MFM capacitor at 0 V (ferroelectric: Pca21 Hf₀.₅Zr₀.₅O₂ (111), both electrodes: Rh (111)), 8-cation-plane slab with ordered cations, fcc Rh epitaxially strained to the slab, atomically abrupt contacts, no domain walls, zero of polarization at cubic fluorite by PBEsol on r2SCAN+rVV10 geometries (remark: the same calculation in HSE06 missed its lab check) => electron barrier Φe at the interface with negative bound polarization charge 1.79 eV, electron barrier height for polarization directed toward the interface 1.89 eV, hole barrier Φh at the interface with negative bound polarization charge 2.23 eV, depth of the valence-band maximum below the electrode Fermi level (P toward the interface) 2.13 eV
one Cl-for-Si substitution 0.5 Å deep in tetragonal WSi₂(112) with Si termination, Cl shifts off the site during geometry optimization by rev-vdW-DF2 (remark: a whole plane shifted sideways, so it may depend on the slab's size; metastable, as the impurity lies lower away from the site) => z(Cl) − z(top atoms of clean surface) 0.85 Å, off-centre displacement of the chlorine atom 1.83 Å, distance between Cl and the closest Si atom 2.25 Å, distance between Cl and the closest W atom 2.57 Å, net Bader charge of Cl -0.67 e, max. host atom displacement 0.48 Å
a-In₂O₃, In atom (neighbours O at 2.09, 2.12, 2.20 and 2.20 Å; H at 1.73 Å; nearest metal In at 3.07 Å; 1.73 Å from the defect) at interstitial H (charge -1; as H on metal; nearest metals In at 1.7 Å, In at 2.0 Å, In at 3.0 Å, In at 3.1 Å and In at 3.1 Å) by r2SCAN (remark: such values missed their lab check, which had only other elements; a learned potential made the glass; usually not the lowest form at this charge; includes a lasting rearrangement of the glass) => C_Q (e²qQ/h) of ¹¹⁵In -193 MHz, quadrupole asymmetry parameter η 0.06
the gas-phase dissociative electron attachment e⁻ + GeCl2Br2 → GeCl2Br⁻ + Br by PBE0-D3(BJ)//ωB97X-D3(BJ) (remark: not checked against measurements) => thermochemical threshold at 0 K -0.64 eV